{"formula": "Co2NiZr2", "sg": "Immm", "case": "-1.6% biaxial strain in the (001) plane", "xc": "r2SCAN meta-GGA", "maximum first-shell Co–neighbour separation r_max [Å]": 2.746, "ε_⊥ (normal to the (001) plane) [%]": 1.902}
{"formula": "Co5Ge3", "sg": "Cmmm", "case": "+2.4% biaxial strain in the (010) plane", "xc": "DFT (PBEsol)", "maximum first-shell Co–neighbour separation r_max [Å]": 2.804, "ε_⊥ (normal to the (010) plane) [%]": -2.341}